First-principles data

## CH<sub>3</sub>OH(ads) → CH<sub>3</sub>O(ads) + H(ads) on Rh(111) at a F precoverage of 11.9 nm⁻², A = 1.01 nm²
harmonic transition-state theory on RPBE//rev-vdW-DF2 results
200 °C forward rate constant, log10(k/s⁻¹): -7.5
300 °C forward rate constant, log10(k/s⁻¹): -3.8
400 °C forward rate constant, log10(k/s⁻¹): -1.2
log10 k<sub>b</sub> (s⁻¹ per site, unit coverages) at 300 °C: 9.9
log₁₀ of the reaction probability per gas-surface collision at 300 °C, without blocking by the layer: -17.6

## reaction Ru(CH2CHCHCH2)(PhEt)* → Ru(CH2CHCCH2)(PhEt)* + H* on Ru(10-15) precovered with 5.9 CO per nm², 1.69 nm² cell, PhEt: ethylbenzene
harmonic transition-state theory on rev-vdW-DF2 results
remark: this method missed its lab check on clean surfaces' barriers; an adsorbed state may be short-lived; may be too fast, as any rise to the separated fragments isn't counted
200 °C forward rate constant, log10(k/s⁻¹): 6.7
300 °C forward rate constant, log10(k/s⁻¹): 7.7
400 °C forward rate constant, log10(k/s⁻¹): 8.5